Calculated properties

According to HSE06, diffusion of the C_{O}-V_{O} complex in θ-alumina in C2/m (path: the lowest for long-range travel along one line, charge -2) (remark: a rival form or path lies close; not checked against measurements) has a lowest eigenvalue of the saddle-point elastic dipole tensor relative to the orientation-averaged ground state (positive for lattice expansion) of -16.1 eV, a middle eigenvalue of ΔP = P_saddle − ⟨P_ground state⟩, with ⟨ ⟩ the average over orientations (positive for lattice expansion) of -3.4 eV and a largest principal value of the saddle-point elastic dipole tensor relative to the orientationally averaged ground-state dipole tensor (positive for lattice expansion) of 13.4 eV.
According to r2SCAN, migration of the sulfur interstitial in hexagonal germanium dioxide (path: the lowest for long-range travel, charge +2) (remark: a rival form or path lies close; not checked against measurements) has a lowest eigenvalue of the saddle-point elastic dipole tensor relative to the orientation-averaged ground state (positive for lattice expansion) of -7.6 eV, a middle eigenvalue of ΔP = P_saddle − ⟨P_ground state⟩, with ⟨ ⟩ the average over orientations (positive for lattice expansion) of -3.0 eV and a largest principal value of the saddle-point elastic dipole tensor relative to the orientationally averaged ground-state dipole tensor (positive for lattice expansion) of 4.2 eV.
At the HSE06 level, migration of the tin interstitial in boron nitride (BN) in F-43m (path: the lowest for long-range travel, charge +2) (remark: a rival form or path lies close; not checked against measurements) shows a lowest eigenvalue of the saddle-point elastic dipole tensor relative to the orientation-averaged ground state (positive for lattice expansion) of -37.3 eV, a middle eigenvalue of ΔP = P_saddle − ⟨P_ground state⟩, with ⟨ ⟩ the average over orientations (positive for lattice expansion) of 5.5 eV and a largest principal value of the saddle-point elastic dipole tensor relative to the orientationally averaged ground-state dipole tensor (positive for lattice expansion) of 42.7 eV.
At the HSE06 level, Li migration by the interstitial mechanism in zinc-blende ZnS in F-43m (path: the lowest for long-range travel, charge +1) (remark: not checked against measurements) shows a lowest eigenvalue of the saddle-point elastic dipole tensor relative to the orientation-averaged ground state (positive for lattice expansion) of -1.0 eV, a middle eigenvalue of ΔP = P_saddle − ⟨P_ground state⟩, with ⟨ ⟩ the average over orientations (positive for lattice expansion) of 1.4 eV and a largest principal value of the saddle-point elastic dipole tensor relative to the orientationally averaged ground-state dipole tensor (positive for lattice expansion) of 1.4 eV.
According to HSE06, migration of the zirconium interstitial in sinoite (disilicon dinitride oxide) (path: the lowest for long-range travel along one line, charge +2) (remark: the supercell may bias an open shell's anisotropy; not checked against measurements) has a lowest eigenvalue of the saddle-point elastic dipole tensor relative to the orientation-averaged ground state (positive for lattice expansion) of -2.3 eV, a middle eigenvalue of ΔP = P_saddle − ⟨P_ground state⟩, with ⟨ ⟩ the average over orientations (positive for lattice expansion) of 3.2 eV and a largest principal value of the saddle-point elastic dipole tensor relative to the orientationally averaged ground-state dipole tensor (positive for lattice expansion) of 7.9 eV.
According to HSE06, migration of the helium interstitial in rhombohedral lanthanum aluminate (path: the lowest for long-range travel, charge 0) (remark: rough, as the host's stress is far from linear; depends on the cell's size; not checked against measurements) has a lowest eigenvalue of the saddle-point elastic dipole tensor relative to the orientation-averaged ground state (positive for lattice expansion) of -6.5 eV, a middle eigenvalue of ΔP = P_saddle − ⟨P_ground state⟩, with ⟨ ⟩ the average over orientations (positive for lattice expansion) of -2.6 eV and a largest principal value of the saddle-point elastic dipole tensor relative to the orientationally averaged ground-state dipole tensor (positive for lattice expansion) of 15.6 eV.
At the HSE06 level, diffusion of the Te_{As}-V_{As} complex in gallium arsenide (GaAs) (path: the lowest for long-range travel, charge -2) (remark: a rival form or path lies close; the same calculation in r2SCAN missed its lab check) shows a lowest eigenvalue of the saddle-point elastic dipole tensor relative to the orientation-averaged ground state (positive for lattice expansion) of -20.0 eV, a middle eigenvalue of ΔP = P_saddle − ⟨P_ground state⟩, with ⟨ ⟩ the average over orientations (positive for lattice expansion) of 0.2 eV and a largest principal value of the saddle-point elastic dipole tensor relative to the orientationally averaged ground-state dipole tensor (positive for lattice expansion) of 6.4 eV.